With HSE06 ΔSCF on r2SCAN+rVV10 geometries, we obtain for a surface Al atom (bonded to 3 N, and to N of the adsorbate; level with the adsorbate-free surface's top heavy atom) beside intact adsorbed pyridine on bare AlN(10-10) (coverage 1.08 per nm²) (remark: its lab check passed, but had no case like this) an Al 2p3/2 BE shift from the substrate signal of 0.46 eV. Calculations on an Al atom (bonded to O and 2 C, and to O of the surface) of intact adsorbed AlMe2(OiPr) on low-cristobalite SiO$_2$ (101) facet terminated by single silanols at 4.9/nm² (0.61 nm⁻² coverage) with r2SCAN ΔSCF on r2SCAN+rVV10 geometries (remark: not checked against measurements) yield a ΔBE(Al 2p3/2) vs. Al bonded to O and 2 C in AlMe2(OiPr) gas of -0.55 eV, an initial-state part of the Al 2p3/2 shift (relative to Al bonded to O and 2 C in gaseous AlMe2(OiPr)) of 0.17 eV and a final-state (screening) part of the Al 2p3/2 shift (relative to Al bonded to O and 2 C in gaseous AlMe2(OiPr)) of -0.72 eV. Calculations on a surface Al atom (bonded to 6 Ru and 4 Al, and to W of the adsorbate; 0.1 Å below the adsorbate-free surface's top heavy atom) beside reacted W(CO)6 (split into C4O4W (on Al and Ru) and 2 × CO (on Ru)) on bare RuAl(110) surface (1.00 nm⁻² coverage) with r2SCAN ΔSCF on r2SCAN+rVV10 geometries (remark: its lab check passed, but had no case like this; other products may be lower) yield an Al 2p3/2 BE shift from the substrate signal of 0.18 eV, an Al 2p3/2 initial-state shift vs. the substrate line of 0.32 eV and an Al 2p3/2 final-state shift vs. the substrate line of -0.14 eV. Calculations on a surface Al atom (bonded to H and 3 O; 0.6 Å above the adsorbate-free surface's top heavy atom) beside reacted AlHMe2 (split into CH3Al (on O), H (on Al) and CH3 (on Al)) on bare α-Al2O3(0001) (coverage 0.73 per nm²) with r2SCAN ΔSCF on r2SCAN+rVV10 geometries (remark: its lab check passed, but had no case like this; other products may be lower) yield an Al 2p3/2 BE shift from the substrate signal of -0.87 eV, an Al 2p3/2 initial-state shift vs. the substrate line of -1.20 eV and an Al 2p3/2 final-state shift vs. the substrate line of 0.33 eV. Calculations on a surface Al atom (bonded to 6 Ni and 2 Al, and to O of the adsorbate; 0.2 Å above the adsorbate-free surface's top heavy atom; one of 2 alike) beside intact adsorbed MoO2Cl2 on bare NiAl(110) (coverage 1.08 per nm²) with PBEsol ΔSCF on r2SCAN+rVV10 geometries (remark: its lab check passed, but had no case like this) yield an Al 2p3/2 BE shift from the substrate signal of 0.39 eV. With RPBE ΔSCF on r2SCAN+rVV10 geometries, we obtain for an Al atom (in CH3Al; bonded to C, and to O and 2 Ir of the surface) of reacted AlHMe2 (split into CH3Al (on Ir and O), H (on Ir) and CH3 (on O)) on Ir(111), with a quarter layer of O in fcc hollows (2×2) (coverage 0.98 per nm²) (remark: not checked against measurements; other products may be lower) a core-level Al 2p3/2 binding-energy shift (relative to Al bonded to H and 2 C in gaseous AlHMe2, after adding the adsorbate-free surface's work function) of -1.62 eV.